Simulation summary

Task: estimate the r2SCAN result for Gd2Ni7 [No. 166].
Answer: mean Bader charge (Gd) 1.43 e and mean Bader charge (Ni) -0.41 e

Task: estimate the HSE06 result for HfS3Sn [No. 62].
Answer: calculated least direct gap 1.67 eV, calculated band gap with spin-orbit coupling 1.67 eV and calculated least direct gap with spin-orbit coupling 1.67 eV

Q: What does r2SCAN+rVV10 give for CI5La3 [No. 2]?
A: The bulk over shear modulus is 1.70, the longitudinal sound speed is 2.63 km/s, the transverse sound speed is 1.51 km/s, the mean sound speed is 1.68 km/s, the Debye temperature is 149 K and the minimum lattice thermal conductivity is 0.28 W/(m K).

Q: What does HSE06 give for CuLaSe2SnTe [No. 63]?
A: The calculated least direct gap is 1.66 eV, the calculated band gap with spin-orbit coupling is 1.34 eV and the calculated least direct gap with spin-orbit coupling is 1.57 eV.

Task: estimate the r2SCAN result for Cs2F5NaOTi [No. 107].
Answer: volume 17 Å³/atom

Task: estimate the r2SCAN+U result for Fr2KV3F12 [R-3].
Answer: mean Bader charge (Fr) 0.96 e, mean Bader charge (K) 0.90 e, mean Bader charge (V) 2.12 e and mean Bader charge (F) -0.77 e

Task: estimate the r2SCAN+rVV10 result for Sn2Te3 [P-1].
Answer: elastic constant (C44) 12.7 GPa, elastic constant (C55) 14.1 GPa, elastic constant (C66) 4.5 GPa, elastic constant (C14) 1.6 GPa, elastic constant (C15) -0.7 GPa and elastic constant (C16) 1.9 GPa

Q: What does r2SCAN give for ordered MoAs1.5P0.5 [No. 8]?
A: The electrons per atom (filled shells, P 3p) is 3.4 and the band centre from the Fermi level (filled shells, P 3p) is -4.51 eV.